[HSE06] CuAg2InP2O8 (C2/m) (remark: doubtful: the cell and its end members may not have kept one structure): energy of mixing from Ag3InP2O8 and Cu3InP2O8 in the C2/m structure = -22.17 meV/atom
[HSE06] Cu2AgInP2O8 (C2/m) (remark: doubtful: the cell and its end members may not have kept one structure): energy of mixing from Ag3InP2O8 and Cu3InP2O8 in the C2/m structure = -0.413 meV/atom